{"compound": "C16 Zr2Ni", "system": "-1.5% isotropic strain within the (100) plane", "method": "EAM (force field)", "energy difference ΔE with respect to the unstrained lattice [meV per atom]": 2.253, "average in-plane normal stress (+ tensile, − compressive) [GPa]": -1.447}
{"compound": "C1 N2 Nb1 Ta1 V1", "space_group": "Amm2, orthorhombic", "system": "-1.5% isotropic strain within the (010) plane", "method": "PET-OMat-S (machine-learned potential)", "energy difference ΔE with respect to the unstrained lattice [meV per atom]": 8.186, "average in-plane normal stress (+ tensile, − compressive) [GPa]": -8.140}
{"compound": "MgCu2-type ScAl2", "system": "uniaxial strain ∥ [111]: +1.5%, transverse dimensions constant", "method": "PET-OMAD-S (machine-learned potential)", "energy difference ΔE with respect to the unstrained lattice [meV per atom]": 1.837, "axial stress under uniaxial loading (tensile positive) [GPa]": 2.200}
{"compound": "rhombohedral perovskite LAO", "system": "+2.4% uniaxial strain parallel to [1-100]", "method": "DFT-LDA", "energy difference ΔE with respect to the unstrained lattice [meV per atom]": 5.271, "axial stress under uniaxial loading (tensile positive) [GPa]": 7.276}
{"compound": "Cd3SiO5 (tricadmium silicate)", "space_group": "P4/nmm, tetragonal", "system": "+1% isotropic strain within the (001) plane", "method": "DFT (PBEsol)", "energy difference ΔE with respect to the unstrained lattice [meV per atom]": 0.879, "average in-plane normal stress (+ tensile, − compressive) [GPa]": 1.196}
{"compound": "wurtzite indium nitride", "system": "(0001) plane strained biaxially by +3%, remaining dimensions unchanged", "method": "DFT (PBE)", "energy difference ΔE with respect to the unstrained lattice [meV per atom]": 23.51, "average in-plane normal stress (+ tensile, − compressive) [GPa]": 7.651}
{"compound": "Hf1 O6 Sr2 Ti1", "space_group": "P4/mmm, tetragonal", "system": "+1.5% isotropic strain within the (001) plane", "method": "DFT (PBEsol)", "energy difference ΔE with respect to the unstrained lattice [meV per atom]": 6.671, "average in-plane normal stress (+ tensile, − compressive) [GPa]": 5.608}
{"compound": "Al2O3", "space_group": "R-3", "system": "+1.5% shear strain between [1-100] and [0001]", "method": "rigid-ion Morse (force field)", "energy difference ΔE with respect to the unstrained lattice [meV per atom]": 0.579, "tangential stress [GPa]": 1.432}